First-principles data

When C2H4CuN8O2 in P-1 is calculated with r2SCAN+rVV10, the me*[010] is 3.5 m0 and the electron effective mass me* at 21° from the (001) normal is 3.9 m0.
We ran r2SCAN+rVV10 on AuFrSe2 in P4/mbm and found that its in-plane electron effective mass m*ab is 1.6 m0 and its electron effective mass me* along the c direction is 0.26 m0.
When Cs2Pd3(P2O7)2 in Cmc21 is calculated with r2SCAN meta-GGA, the electron effective mass along a is 7.7 m0 and the electron effective mass me* along the c direction is 8.1 m0.
We ran r2SCAN meta-GGA on SrZnOTe in P212121 and found that its electron effective mass me* along the c direction is 0.23 m0, its electron effective mass along a is 0.26 m0 and its me*[010] is 0.27 m0.
When TcRb2Br5F in I4mm is calculated with r2SCAN+rVV10, the in-plane electron effective mass m*ab is 9.2 m0.
We ran r2SCAN+U on NaUO5P in C2/c and found that its electron effective mass me* along the c direction is 3.0 m0 and its me*[010] is 31 m0.
When Cr2Na3SbS6 in C2/m is calculated with r2SCAN meta-GGA, the electron m* at 8° relative to [101] is 1.0 m0, the me*[010] is 1.5 m0 and the electron m* at 12° relative to [10−1] is 3.8 m0.
When CrRbP2Se7 in C2 is calculated with r2SCAN+rVV10, the me* at 7° from the (100) plane normal is 0.82 m0, the me*[010] is 1.3 m0 and the electron effective mass in a direction tilted 7 degrees from the c axis is 4.2 m0.
When Mn4Mg3O7 in Immm is calculated with r2SCAN+U, the me*[010] is 0.34 m0, the electron effective mass me* along the c direction is 0.34 m0 and the electron effective mass along a is 0.35 m0.
When Rb4K2Be2O5 in C2/m is calculated with r2SCAN meta-GGA, the electron m* at 5° relative to [10−1] is 0.41 m0, the electron m* at 5° relative to [101] is 0.43 m0 and the me*[010] is 0.44 m0.
We ran r2SCAN meta-GGA on Cs3Nd2DyO6 in C2/m and found that its me*[010] is 0.43 m0, its electron effective mass along a is 0.44 m0 and its electron effective mass perpendicular to the ab plane is 0.72 m0.
When SnCdRb2Te4 in I-42m is calculated with r2SCAN+rVV10, the in-plane electron effective mass m*ab is 0.35 m0 and the electron effective mass me* along the c direction is 0.37 m0.